Computed values

We ran DFT-PBEsol on NaHgF3 in R3c and found that its bulk modulus B is 44 GPa. When Ga6AlAs5Sb2 in I-4m2 is calculated with DFT (r2SCAN), the unit cell dimension a is 4.110 angstrom and the lattice parameter c is 40.64 angstrom. We ran WC on a (0 0 1) slab of In2BiTe in Cmcm (15.3 Å thin film) and found that its N(E) within ~0.2 eV of E_F is 0.292 states/eV per atom. When a (1 1 0) slab of Zr2Ti2CrN5 in I4/mmm (6.6 Å thin film) is calculated with DFT-PBEsol, the WF is 2.8 eV. We ran GAM on a neutral Cl vacancy (site 3 of 3) in RbCrCl3 in C2/c (40-atom cell) (remark: not the ground state) and found that its total spin magnetic moment of the cell is 33 Bohr magnetons and its largest local magnetic moment (spin contribution) is 4.027 Bohr magnetons. When SrAu2Sn2 in P21/m is calculated with DFT (r2SCAN), the atomic volume is 25 A^3/atom. When a neutral In-site vacancy in In6GaN7 in R-3 (28-site supercell) is calculated with hybrid DFT (HSE06), the calculated largest energy gap near the Fermi level is 1.302 eV and the calculated energy of the lowest unoccupied state relative to the highest occupied state is 0.000 eV. We ran DFT (r2SCAN) on a substitutional Bi impurity at the Sn site in La6Sn2NO in Fm-3m (1 out of 8) and found that its unit cell dimension a is 10.17 angstrom, its ⟨d⟩ from the doped site to its 12 NNs is 3.625 angstrom and its change in cell volume per atom is 0.125 %. When the (11-20) surface of ScCuIn in P63/mmc (9.0 Å film) is calculated with BEEF-vdW, the N(E) within ~0.2 eV of E_F is 0.913 states/eV per atom. We ran DFT (r2SCAN) on Ga3NPSb in Cm and found that its unit cell dimension a is 12.57 angstrom, its lattice parameter b is 3.777 angstrom, its lattice parameter c is 5.328 angstrom, its volumetric mass density is 5.437 g/cm3, its mean nearest-neighbour distance is 2.157 angstrom and its lattice angle β of the conventional cell is 114.8 °. Experimentally, VB (Cmcm) has a formation enthalpy of -138.49 kJ/mol, or -0.71768 eV/atom (298 K). When CrB-type VB in Cmcm is calculated with DFT (r2SCAN), the E_form is -0.9 eV per atom. We ran DFT (LDA) on a substitutional Hf impurity at the Sc site in ScAlGe in P4/nmm (1 out of 8) (remark: doubtful: it includes the strain energy of another functional's geometry) and found that its substitution energy is 0.3 eV. When the (100) surface of Ir3Ni in I4/mmm (5.6 Å film) is calculated with MACE-MPA-0 (machine-learned potential), the surface energy per unit area is 2.6 J m-2. We ran DFT (r2SCAN) on the (100) surface of Ti2PdNi2 in P4/mbm (10.1 Å film) and found that its surface energy per unit area is 2.4 J m-2. When a neutral Ru vacancy (next to 6 Al, 2 Nb and 6 Ru) in NbRu5NiAl5 in I-4m2 (24-atom cell) is calculated with r2SCAN+SOC, the N(E) within ~0.4 eV of E_F is 0.344 states/eV per atom. We ran DFT (r2SCAN) on MgCdS2 in Cm and found that its E_form is -1.2 eV per atom. We ran DFT (r2SCAN) on CsRbNa4Ag6P4 in P2/m and found that its E_form is -0.4 eV per atom. We ran hybrid DFT (HSE06) on ScPd9Ag2 in P4/mmm and found that its N(E) within ~0.4 eV of E_F is 0.609 states/eV per atom. When a (11-20) slab of MgCuAs in P3m1 (8.2 Å thin film) is calculated with DFT-PBEsol, the ionization potential is 4.4 eV. We ran MACE-MPA-0 (machine-learned potential) on a neutral Se vacancy (next to 1 Hf and 2 Zr) in Hf3ZrS4Se4 in P2/m (24-atom cell, from the pure elements) (remark: doubtful: it includes the strain energy of another functional's geometry) and found that its formation enthalpy is 2.6 eV. When a substitutional Se impurity at the Zn site (site 2 of 5) in ZnS in Cm (1 out of 15) is calculated with PBEsol+D3(BJ) (remark: doubtful: it includes the strain energy of another functional's geometry), the substitution energy is 3.5 eV. When NaPdO6I in P312 is calculated with AM05, the calculated largest energy gap near the Fermi level is 1.731 eV and the calculated energy of the lowest unoccupied state relative to the highest occupied state is 1.731 eV. When a (1 0 0) slab of BaCa2Au2 in I4/mmm (4.8 Å thin film) is calculated with hybrid DFT (HSE06), the calculated energy gap is 0.0 eV. When a neutral Ni-on-Y antisite in Y2IrNi3 in R-3m (24-atom cell) is calculated with DFT (r2SCAN), the mean outward NN displacement Δr around the defect is -0.065 angstrom and the maximum change in position of a host atom is 0.313 angstrom.